HSE06 (partly with r2SCAN force constants) + T-matrix and Boltzmann transport run on ZnSe (zinc monoselenide), N_{Se}, charge -1, no free-carrier scattering (remark: the same calculation in r2SCAN missed its lab check on dopants that give free carriers; the defect's scattering is probably a little low) finished: threshold defect concentration (lowering the lattice thermal conductivity at 300 K by 10%) = 3.8e+19 cm⁻³, threshold defect concentration (lowering the lattice thermal conductivity at 300 K by 50%) = 7e+20 cm⁻³
DFT-HSE06 run on BiSbTe3 (No. 10), Ga_{Bi}, an ordered alloy (remark: a further charge may be stable; a charge may not be stable; this method missed its lab check) finished: highest stable charge = 0.00 e
transition-state theory on RPBE//r2SCAN+rVV10 run on β-Si3N4(0001) with 6.0 F and 6.0 NH per nm², etch step (*N)2(*NH)SiF + HF(g) + H2O(g) → (*N)(*NH)SiF2 + *NH + H2O(g) (HF breaking the Si-N back bond (to *N), with H2O as the proton's relay), 1.50 nm² cell (remark: r2SCAN+rVV10 missed its lab check on barriers) finished: log10 of the rate constant of crossing the barrier in s⁻¹ (from the adsorbed state, 25 °C) = -13.5, log10 of the rate constant of crossing the barrier in s⁻¹ (from the adsorbed state, 250 °C) = -3.3
BEEF-vdW on rescaled rev-vdW-DF2 geometries run on I in place of one Si atom in the top plane of the Si/Ti-terminated Ti5Si3(0001) surface, I relaxes off the site (remark: the same calculation in rev-vdW-DF2 missed its lab check on pure metals) finished: substitution energy (I taken from gaseous HI minus ½ H2, Si returned to solid Si) = -0.98 eV
DFT-HSE06 run on tetragonal strontium titanium trioxide (No. 140), Ag_{Ti}, charge -1, spin 1, about C1 symmetry, nucleus: Ti with 6 O at 1.88 to 2.05 Å, 3.93 Å from the atom with the most spin, mean of 2 alike (remark: some of the distortion may be the host's own) finished: net spin on the atom (in its Voronoi cell) = 0.018 electrons, net s spin on the atom (in its PAW sphere) = 0.003 electrons, net p spin on the atom (in its PAW sphere) = 0.007 electrons, net d spin on the atom (in its PAW sphere) = 0.017 electrons
BEEF-vdW on rev-vdW-DF2 geometries run on bare SnO2(110) in the rutile structure, ordered monolayer of the sulfonic acid C18H38O3S (R-SO3H → RSO3* + H*, R = octadecyl, H* on a surface anion), 3.11 molecules per nm², 2 per cell (remark: this kind of calculation missed its lab check; sensitive to the slab's thickness; such changes were mostly too negative) finished: change in work function on coating (the step in the vacuum level, with no band bending) = -1.19 eV
HSE06 on r2SCAN geometries run on amorphous 2:1:3 indium-gallium-zinc oxide, O atom (bonded to 1 In and 2 Zn; to 1 In and 3 Zn without the defect; 3.16 Å from the defect) at an O vacancy holding one H (charge -1; as H on metal; the missing O was bonded to 3 In and 1 Zn; nearest metals In at 2.0 Å, In at 2.1 Å, Zn at 2.4 Å, Zn at 3.2 Å and Zn at 3.2 Å) (remark: such values missed their lab check; a learned potential made the glass; it may ionize in a larger cell; metals trap two of the electrons, and in HSE06 such forms are almost never as stable as charge +1; includes a lasting rearrangement of the glass) finished: quadrupole coupling C_Q of ¹⁷O = 2.04 MHz
PBEsol on rescaled r2SCAN geometries run on CuAl2 (copper dialuminide) (No. 140), free-standing (110) slab, 3.11 nm thick,, 29 atomic layers, both faces Al-terminated and cut 1.35 Å above the next Al layer, with 4.9 N atoms/nm² adsorbed in an ordered layer on the top face (remark: this method missed its lab check on elements' work functions) finished: work function (mean of the top and bottom faces) = 4.50 eV
LAK on r2SCAN geometries run on amorphous Ga2O3, O atom (bonded to 3 Ga; 2.77 Å from the defect) at interstitial H (charge -1; as a hydroxyl; nearest metals Ga at 2.4 Å, Ga at 2.6 Å, Ga at 3.0 Å, Ga at 3.4 Å and Ga at 3.4 Å) (remark: such values missed their lab check; a learned potential made the glass; metals trap two of the electrons; includes a lasting rearrangement of the glass) finished: quadrupole coupling C_Q of ¹⁷O = 4.54 MHz
DFT-r2SCAN run on SnO2 (P42/mnm) with I on 3.12% of the O sites (1.7×10²¹ cm⁻³), periodic array of neutral dopants, at the undoped r2SCAN lattice, site symmetry m, no spin-orbit coupling (remark: the same calculation in HSE06 missed its lab check; the host is distorted throughout the cell; another form is close in energy, and other methods may prefer it) finished: optical effective mass along c (undoped host with as many electrons in rigid bands) = 0.399 m_e, optical effective mass perpendicular to c (undoped host with as many electrons in rigid bands) = 0.489 m_e
r2SCAN-D4/SMD//B3LYP-D4 run on Si-O bond breaking by OH⁻(aq) in SiO2 modeled as a Si(OSiH3)F2-OSiH3 cluster, no further explicit waters, etchant at 1 mol/L, associative path (remark: this method missed its lab check; with so few waters the separated reactants lie too high, so the etchant seems too reactive) finished: Gibbs energy of the reactant complex relative to the separated reactants (25 °C) = 14.8 kJ/mol, Gibbs energy of the first transition state relative to the separated reactants (Si-O forms, 25 °C) = 34.0 kJ/mol, Gibbs energy of the intermediate relative to the separated reactants (adduct, 25 °C) = -113.5 kJ/mol, Gibbs energy of the second transition state relative to the separated reactants (Si-O breaks and H transfer, 25 °C) = -46.5 kJ/mol, Gibbs energy of the product complex relative to the separated reactants (25 °C) = -82.0 kJ/mol
DFT-r2SCAN run on amorphous In-Ga oxide (In:Ga = 3:1), O atom (bonded to 3 In; to 4 In without the defect; 2.66 Å from the defect) at an O vacancy holding one H (charge -1; as H on metal; the missing O was bonded to 3 In and 1 Ga; nearest metals In at 1.9 Å, In at 2.0 Å, Ga at 2.1 Å, In at 2.7 Å and Ga at 3.7 Å) (remark: not checked against measurements; a learned potential made the glass; it may ionize in a larger cell; metals trap two of the electrons, and in HSE06 such forms are almost never as stable as charge +1; without the cell's charged background, about 0.2 eV higher per unit of positive charge; with the core hole its sign may differ) finished: initial-state O 1s binding-energy shift (relative to its element's mean in the defect-free film) = -0.33 eV, initial-state O 1s binding-energy shift (relative to the same atom without the defect) = 0.07 eV
DD-RSH-CAM run on Zn4SeS3 (No. 215), B_{Se}, an ordered alloy finished: distance from the B atom to its nearest neighbour, Zn (charge -1) = 2.11 Å, displacement of the B atom from the lattice site (charge -1) = 0.00 Å, distance from the B atom to its nearest neighbour, Zn (charge -2) = 2.04 Å, displacement of the B atom from the lattice site (charge -2) = 0.00 Å
G0W0@ωB97X-D3(BJ)//ωB97X-D3(BJ) run on gaseous TaO(OMe), name: methoxooxotantalum (remark: not checked against measurements; spin-contaminated) finished: binding energy of occupied level 7 (counted from the highest, with levels of like energy grouped) = 16.3 eV, binding energy of occupied level 8 (counted from the highest, with levels of like energy grouped) = 16.6 eV, binding energy of occupied level 9 (counted from the highest, with levels of like energy grouped) = 22.9 eV, binding energy of occupied level 10 (counted from the highest, with levels of like energy grouped) = 27.3 eV, binding energy of occupied level 11 (counted from the highest, with levels of like energy grouped) = 31.3 eV
rev-vdW-DF2 run on O2(ads) → 2 O(ads) on the Ru(10-15) surface with a preadsorbed dmpd coverage of 1.2 nm⁻², 1.69 nm² cell, dmpd: 2,4-dimethylpentadienyl (remark: this method missed its lab check on clean surfaces' barriers; any barrier to entering the layer is left out) finished: energy of the transition state relative to the gas-phase reactant = -2.87 eV
r2SCAN ΔSCF on r2SCAN+rVV10 geometries run on bare Ta(110), C atom (bonded to O and 2 C, and to Ta of the surface) of intact adsorbed acetylacetone (enol), coverage 0.81 per nm² (remark: its lab check passed, but had no case like this) finished: core-level C 1s binding energy (from the Fermi level, calibrated to one measured line) = 285.52 eV